Computed values

Compound & Space group & Theory & Result \\
\hline
GaZn₂Ta & P4/mmm, #123 & r²SCAN & reflectance at a wavelength of 450 nm 50 %; reflectance at a wavelength of 550 nm 46 %; reflectance at a wavelength of 633 nm 43 %; reflectance at a wavelength of 650 nm 43 % \\
ScYO₂S & P4mm, #99 & r2SCAN with spin–orbit coupling & spin splitting of the valence band 0.00 meV; conduction-band spin splitting 0.00 meV \\
La3EuZr4O14 & R-3m & r²SCAN & effective mass of conduction electrons within the a–b plane 13 m0 \\
NpBi₂Rb₃Se₆ & C2/m, #12 & r2SCAN+rVV10 & ⟨V_Bader⟩(Rb) 28.5 Å³; ⟨V_Bader⟩(Bi) 24.2 Å³; ⟨V_Bader⟩(Np) 22.7 Å³; ⟨V_Bader⟩(Se) 37.4 Å³ \\